DFT results

With scalar-relativistic r2SCAN, we obtain for an isolated neutral Bi–Bi atom pair (lowest state identified, atoms colliding head-on, vs. initial relative kinetic energy) (remark: not checked against measurements) a distance of closest approach at 300 eV of 1.100 Å, a distance of closest approach at 1000 eV of 0.835 Å and a distance of closest approach at 3000 eV of 0.620 Å.
With RPBE on r2SCAN+rVV10 geometries, we obtain for one tantalum atom on an unsupported InSe monolayer with one selenium vacancy on the upper side (remark: the same calculation in r2SCAN+rVV10 missed its lab check; may not be converged) a ΔE$_{TS}$ for atom permeation, referenced to the gas-phase atom of -3.36 eV and an E$_{TS}$ for penetration vs. adatom on the pristine sheet of 0.94 eV.
With HSE, we obtain for N_O in a-InGaZnO$_{4}$ (oxygen site, original nearest neighbors: Ga 1.91 Å, In 2.14 Å, In 2.26 Å, In 2.33 Å) (remark: a learned potential made the glass; not checked against measurements, and a related check on crystals missed; one site in one model) a reaction energy for filling the oxygen vacancy with ½N$_{2}$ (charge state 0 → -1, Fermi level at the CBM, negative if favorable) of -0.12 eV and a reaction energy for filling the oxygen vacancy with ½N$_{2}$ (charge state +2 → -1, Fermi level at the CBM, negative if favorable) of 0.07 eV.
With r²SCAN, we obtain for a single F-for-O substitution in an amorphous oxide with cation composition In:Ga:Zn = 1:3:6 (Q = +1, fluoride ion, CN = 2, F–Ga/F–In distances 1.89/2.27 Å) (remark: a learned potential made the glass) a highest harmonic wavenumber of the defect with the host atoms frozen of 408 cm-1 and a net Bader charge of that fluorine atom of -0.78 e.
Calculations on perovskite SrTiO3 with 1 Zn for Ti and 2 La for Sr in 8 formula units (lowest arrangement found, stress-free, space group P1, pseudocubic axes a ≤ b ≤ c) with DFT-LDA (remark: not checked against measurements; omits the quantum motion that keeps real SrTiO3 non-polar; includes local shifts around the defects) yield a mean polar displacement Δ_Ti along a of 0.029 Å, a polar displacement parallel to b averaged over titanium sites of 0.020 Å and an average c-axis polar displacement of titanium atoms of 0.038 Å.
With r²SCAN, we obtain for a Pt interstitial defect ($\mathrm{Pt_{i}}$) in α-quartz silica (total magnetic moment 1 μB for q = +1 and 0 μB for q = 0) (remark: such values missed their lab check) a PL FWHM (0 K, electron capture, initial charge +1) of 0.53 eV and a free-to-bound emission linewidth at 0 K (hole capture in charge state 0) of 0.53 eV.
Calculations on Cl at a vacancy trap on the Ru sublattice of Ru$_{2}$Al$_{3}$ (I4/mmm) (Cl with 4 Ru and 5 Al neighbors, one Al leaving its site to form the antisite Al_Ru, incl. vacancy formation, μ_Cl from Cl$_{2}$(g), μ_Ru from pure Ru) with r²SCAN (remark: not checked against measurements) yield a solution energy E$_{sol}$ excluding zero-point energy of 3.87 eV and a ZPE-corrected solution energy of 3.91 eV.
Calculations on the reaction Hf* + 4 Cl* + 2 CH3SH(g) → Hf vacancy + HfCl2(SCH3)2(g) + 2 HCl(g) at a top Hf atom (originally bonded to 4 O and 3 Cl) on HfO$_{2}$($\bar{1}$11) (monoclinic, chlorinated surface, 9.2 Cl/nm²) (periodic surface cell, 1.31 nm² in area) with HSE06-D3(BJ)//r2SCAN+rVV10 (remark: r2SCAN+rVV10 missed its lab check on which materials etch; includes the strain of a crowded layer; may include a rearrangement of the surface) yield an overall reaction energy per removed atom of 3.19 eV.
With LAK, we obtain for H_O in the TaN(001)–m-HfO$_{2}$(001)–TaN(001) capacitor stack (interface 1, 2.3 Å from the electrode's outermost plane, site bonded to 2 Hf and 1 Ta, 7.5×10¹³ /cm²) (remark: one site in one model; the defect moves or rebonds away from this site; unstable Bader basins) a Bader charge transfer from defect to electrode, in electrons gained by the electrode of 0.79 and a Bader charge of the H atom of -0.64 e.
Calculations on the isolated neutral F–Xe diatomic system (lowest-lying state found, classical elastic scattering, repulsive part of the interaction, vs. relative kinetic energy) with scalar-relativistic LDA (remark: not checked against measurements) yield a momentum-transfer cross section at 100 eV of 3.27 Å², a momentum-transfer cross section at 300 eV of 2.01 Å², a momentum-transfer cross section at 1000 eV of 0.986 Å² and a momentum-transfer cross section at 3000 eV of 0.458 Å².
Calculations on a substitutional fluorine impurity (F_O) in an amorphous oxide of In and Ga in the atomic ratio 1:5 (for E$_{F}$ at the conduction band minimum and ½F$_{2}$ and ½O$_{2}$ reservoirs, at the oxygen site formerly bound to gallium at 1.87 and 1.89 Å and indium at 2.13 Å) with DD-PBE0 (remark: a learned potential made the glass; not checked against measurements; one site in one model) yield an energy required to form the defect in charge state +1 of 0.23 eV and an energy required to form the defect in charge state -1 of 0.19 eV.
With r²SCAN, we obtain for monoclinic (P21/c) HfO$_{2}$ with Zr on 50% of the cation sites, the dopants successively filling adjacent cation planes perpendicular to the polar phase's b axis (fully relaxed Hf$_{16}$Zr$_{16}$O$_{64}$ supercell) (remark: not checked against measurements) a mean optical dielectric constant of 4.70.
With scalar-relativistic PBE0, we obtain for an isolated pair of neutral Mn and Xe atoms (lowest electronic state found, relative to the separate atoms) (remark: not checked against measurements) an E$_{int}$ at R = 0.7 Å of 657.4 eV, an E$_{int}$ at R = 0.8 Å of 411.6 eV, an E$_{int}$ at R = 0.9 Å of 265.9 eV, an E$_{int}$ at R = 1 Å of 171.7 eV, an E$_{int}$ at R = 1.1 Å of 112.3 eV and an E$_{int}$ at R = 1.2 Å of 76.07 eV.
Calculations on the reaction of adsorbed Si$_{3}$H$_{8}$ with adsorbed Cl to form adsorbed SiH$_{3}$SiH$_{2}$SiH$_{2}$ and adsorbed HCl on the Si-terminated (111) facet of CoSi$_{2}$ with harmonic transition-state theory on rev-vdW-DF2 (remark: this method missed its lab check on barriers; an adsorbed state has a lower form, perhaps behind a barrier; a lower path, on which other bonds change too, may exist; a lower minimum lies just before the saddle; DFT didn't follow the whole path) yield a log10 of the site-normalized forward rate constant in s⁻¹ at unit coverages, 200 °C of 3.7, a log10 of the site-normalized forward rate constant in s⁻¹ at unit coverages, 300 °C of 5.2 and a log10 of the site-normalized forward rate constant in s⁻¹ at unit coverages, 400 °C of 6.2.
Calculations on wurtzite Al$_{0.75}$Sc$_{0.25}$N with Be on 4.17% of the cation sites and O on 4.17% of the anion sites (zero stress, single Al$_{34}$Sc$_{12}$Be$_{2}$N$_{46}$O$_{2}$ SQS, homogeneous polarization switching via the nonpolar h-BN-like phase) with DFT-LDA (remark: not checked against measurements) yield a ferroelectric switching energy barrier of 81.6 meV per formula unit, an energy difference between the reversed and initial states at fixed dopant positions of 5.4 meV per formula unit and a P$_{s}$ along c (ΔP/2) of 114.2 μC/cm².
With LAK + Landauer transport, we obtain for the Σ17 (223)[1-10] symmetric tilt grain boundary in rock-salt TaC (remark: the same calculation in r2SCAN missed its lab check on pure metals' clean boundaries) an area-specific resistance of 1.26 fΩ m², an average electron reflection coefficient of 58.8 % and an area-normalised Landauer conductance, G/A of 0.4682 ×10¹⁵ S/m².
With HSE06 on r2SCAN geometries, we obtain for an O atom (of a hydroxyl; neighbours Ga at 1.96 Å (which has 4 O), In at 2.27 Å (6 O), In at 2.30 Å (6 O); H at 1.001 Å; 1.0 Å from the defect) at interstitial H (charge +1; as a hydroxyl; nearest metals Zn at 2.4 Å, In at 2.6 Å, Ga at 2.6 Å, In at 2.8 Å and In at 3.1 Å) in amorphous In-Ga-Zn oxide (In:Ga:Zn = 5:1:3) (remark: such values missed their lab check; a learned potential made the glass) a ¹⁷O QCC (C_Q) of -4.85 MHz and an electric field gradient asymmetry parameter of 0.20.
With LAK on r2SCAN geometries, we obtain for an O atom (bonded to 1 In and 2 Zn; 3.24 Å from the defect) at an O vacancy holding two H (charge 0; as two H on metals; the missing O was bonded to 3 In; nearest metals In at 2.0 Å, In at 2.3 Å, In at 2.8 Å, Zn at 3.5 Å and Zn at 3.6 Å) in amorphous In-Zn oxide (In:Zn = 1:5) (remark: such values missed their lab check; a learned potential made the glass) a ¹⁷O QCC (C_Q) of 3.48 MHz.
With B2GP-PLYP-D3(BJ)//ωB97X-D3(BJ), we obtain for the gas-phase dissociative electron attachment e⁻ + ZnMe2 → ZnMe + CH3⁻ (remark: not checked against measurements) a thermodynamic energy threshold E$_{thr}$ at 0 K of 3.13 eV.
With optB88-vdW//rev-vdW-DF2, we obtain for TiBr$_{4}$* + AlI$_{3}$* -> AlBrI$_{3}$* + TiBr$_{3}$* on Al-terminated Al$_{3}$Ti (110) (remark: this method puts whole depositions too far uphill; the program warned about an electronic state) a reaction energy at infinite separation of the adsorbed species of 0.96 eV.
With ωB97M-V//PBE0-D3(BJ) in PySCF, we obtain for the gas-phase reaction SbI3 + NH3 → SbI2(NH2) + HI (remark: not checked against measurements) a ΔH(298 K) of reaction of 84.1 kJ mol⁻¹.
With LAK ΔSCF on r2SCAN geometries, we obtain for an O atom (of a hydroxyl; neighbours Ga at 1.84 Å (which has 4 O), Ga at 1.87 Å (5 O); H at 1.006 Å; 1.01 Å from the defect) at interstitial H (charge +1; as a hydroxyl; nearest metals Ga at 2.3 Å, Ga at 2.4 Å, Ga at 2.4 Å, Ga at 2.8 Å and Ga at 3.0 Å) in glassy Ga$_{2}$O$_{3}$ (remark: a learned potential made the glass; without the cell's charged background, about 0.2 eV higher per unit of positive charge) a ΔBE(O 1s) relative to the O mean in the defect-free film of 1.51 eV.
Calculations on the reaction O-H* + MoO2(acac)2 → O-MoO(OH)(acac)2* (MoO2(acac)2 = bis(acetylacetonato)dioxomolybdenum) on a-WO$_{3}$ surface (4.1 OH nm⁻²) representing the native oxide of tungsten (1.46 nm² of surface per supercell) with rev-vdW-DF2//r2SCAN+rVV10 (remark: not checked against measurements; one patch of a glass that a learned potential made) yield a reaction energy with the products still adsorbed, referenced to the separated reactants of -0.58 eV.
With transition-state theory with Eckart tunneling on ωB97M-V//ωB97X-D3(BJ), we obtain for the gas-phase reaction Hf(CH3)2Cp2 + Si(OH)(NH2)3 → Hf(OSi(NH2)3)(CH3)Cp2 + CH4 (second reactant: a molecular model of a silanol on nitride; surface modeled: silicon nitride) (remark: not checked against measurements) a log10 of the bimolecular rate constant in cm³/(molecule·s) at 100 °C (high-pressure limit) of -19.1, a log10 of the bimolecular rate constant in cm³/(molecule·s) at 200 °C (high-pressure limit) of -18.9, a log10 of the bimolecular rate constant in cm³/(molecule·s) at 300 °C (high-pressure limit) of -18.7 and a log10 of the bimolecular rate constant in cm³/(molecule·s) at 400 °C (high-pressure limit) of -18.5.
With RPBE, we obtain for silicon at the coincidence-lattice interface of copper (111) with the nitrogen-terminated (0001) face of WC-type TaN (one solute per 0.66 nm² of interface, lattice-matched at 4:3 surface cells with a 30° twist, mismatch strain of -0.6% and -0.6% taken up by TaN) (remark: the same calculation in r2SCAN missed its lab check; an idealized interface, with no sites tried inside the TaN; the fracture surfaces are metastable) a Rice-Wang change in work of separation per solute atom, solute on the TaN fracture surface (negative if embrittling) of -0.40 eV.
With HISS, we obtain for V_O with 2 added Cl near the a-Al$_{2}$O$_{3}$/a-InGaZnO$_{4}$ interface (0.2 Å into the a-InGaZnO$_{4}$ from interface 1) (remark: one site in one model; not checked against measurements) a binding energy of 2 Cl relative to free atoms (positive = bound), in charge state +1 before and after of 3.57 eV, a binding energy of 2 Cl relative to free atoms (positive = bound), in charge state 0 before and after of 4.64 eV and an energy released on binding 2 free Cl atoms, for E$_{F}$ = E$_{CBM}$ of amorphous InGaZnO$_{4}$ of 4.64 eV.
With B2GP-PLYP-D3(BJ)//ωB97X-D3(BJ), we obtain for the gas-phase dissociation Ir(O)H2 → Ir(O)H + H (remark: not checked against measurements) a bond strength (BDE, 0 K) of 2.85 eV.
Calculations on a perfect crystal of fcc Rh (mode I loading normal to (111) at 0 K, fixed cross-section, no shear, slip suppressed by the minimum cell size, tension positive) with r²SCAN yield a normal stress under 30% tensile strain of 37.4 GPa.
With HSE06-D3(BJ)//r2SCAN+rVV10, we obtain for the etch step (*Ge)2(*SiF)GeF + H(g) → (*Ge)2GeHF + *SiF• (H• breaking the Ge-Si dimer bond, from the Ge side) on Si$_{0.5}$Ge$_{0.5}$(100)-(2×1) surface, each dimer atom capped by one F (periodic surface cell, 1.22 nm² in area) (remark: not checked against measurements; one random arrangement of the alloy) a ΔE$_{rxn}$ (separated reactants → product) of -1.23 eV and a best-site reaction energy, ΔE$_{r}$, with the separated reactants as the zero of energy of -1.36 eV.
With ωB97M-V/SMD//B3LYP-D4, we obtain for the second intermediate in the aqueous cleavage of the Si-O bond of Si(OH)2-O in the ring Si(OH)2O(SiH2O)4 (a cluster model of SiO2) by water (helped by H3PO4) (3 further explicit waters, etchant at 1 mol/L, associative path; at this point: adduct) a Si-O Wiberg bond order (bond to the leaving group) of 0.41, a central Si atomic charge (IAO) of 1.88 e and an IAO charge on the leaving O of -0.84 e.
With B2GP-PLYP-D3(BJ)//ωB97X-D3(BJ), we obtain for the reaction Hf(NH$_{2}$)$_{2}$(g) + e⁻ → Hf(NH$_{2}$)⁺(g) + NH$_{2}$(g) + 2e⁻ (remark: not checked against measurements; the spin-orbit correction may lower a closed shell slightly too much) a thermodynamic energy threshold E$_{thr}$ at 0 K of 10.75 eV.
With r2SCAN+rVV10, we obtain for an isolated MgO(100) slab of 8 cation planes built from the B1 (Fm-3m) phase (2×2 lateral supercell (A = 35 Å²), top and bottom surfaces each carrying 2 HCl) (remark: not checked against measurements; sensitive to the arrangement of H) a mean bond length of Cl bound to 1 cation (at the face with the lower vacuum level) of 2.49 Å, a mean Bader charge of Cl bound to 1 cation (at the face with the lower vacuum level) of -0.73 e, an average bond length of ClH bonded to 1 cation on the surface with the lower vacuum level of 2.65 Å, a mean q$_{Bader}$ of ClH bound to 1 cation (face with lower E$_{vac}$) of -0.10 e, a ⟨M–O⟩ bond length of 5-coordinated O at the lower-vacuum-level termination of 2.07 Å and an average Bader charge of 5-fold cation-coordinated oxygen at the lower-vacuum-level surface of -1.66 e.